Computed values

At the PET-MAD-S 1.6 (machine-learned potential) level, Ni12AlP3 (P4/mmm) ((100) in-plane biaxial strain of -0.8%) shows an energy relative to the unstrained structure of 1.243 meV/atom and a mean in-plane stress (negative in compression) of -2.499 GPa.

According to MACE-MPA-0 (machine-learned potential), FeIr3 (Pm-3m) ((111) in-plane biaxial strain of +1.5%) has an energy relative to the unstrained structure of 12.49 meV/atom and a mean in-plane stress (negative in compression) of 9.112 GPa.